ordered Ba$_{0.5}$Ca$_{0.5}$ [P$\bar{3}$m1, No. 164] by LDA => DOS within ~0.2 eV of E$_{F}$ 1.468 states/eV per atom
Ta3Nb2CN4 [P3m1] by HSE06 => DOS within ~0.2 eV of E$_{F}$ 0.206 states/eV per atom